Calculations on Ni in Im-3m with LDA (remark: doubtful: the cell is unstable against strain in DFT) yield an elastic stiffness c11 of 213.1 GPa, an elastic stiffness c12 of 271.4 GPa and an elastic stiffness c44 of 199.4 GPa.
With HSEsol, we obtain for BiAlO3 in I4/mcm (on the lattice of InAlO3) a theoretical band-gap energy of 2.7 eV.
Calculations on La2ScYO6 in P2_1/c with MACE-MPA-0 (machine-learned potential) yield a modulus of rigidity (Hill average) of 66.51 GPa and a VRH-averaged elastic modulus E of 173.2 GPa.
With r2SCAN, we obtain for a two-dimensional crystal of NbReS4 an IP of 6.0 eV.
Calculations on BaSrTi2O6 in P4/mmm (+2.25% shear strain between [110] and [001]) with MACE-MPA-0 (machine-learned potential) yield an E_strain of 2.283 meV per atom and a shear stress of 2.565 GPa.
Calculations on ordered Sc0.25Ga0.25Al0.5N in P4mm (-2% uniaxial strain along [100]) with PBE (remark: doubtful) yield a low-frequency dielectric constant of 44.
Calculations on Mn2AsCl in P4mm (+2.4% biaxial strain in the (001) plane) with MS2 yield a total magnetic moment per atom of 0.0 μB per atom.
Calculations on AlInO3 in R-3c with SCAN yield an average electron effective mass of 0.31 mₑ.
With PBEsol, we obtain for TeSe5 in P1 (-2% uniaxial strain along [001]) a V/N of 25 Å^3/atom.
Calculations on MgTe3 in P-42_1m with PBEsol (remark: doubtful) yield an orientationally averaged electronic relative permittivity εr,∞ of 21.06 and a n_avg (long-wavelength limit, mean over directions) of 4.589.
Calculations on ZrTi2MoSi8 in C222 (-2.4% uniaxial strain along [001]) with PBE yield a V/N of 14 Å^3/atom.
Calculations on ordered Ga1.5Al0.5NAs in Cm with SevenNet-0 (machine-learned potential) yield a V/N of 18 Å^3/atom.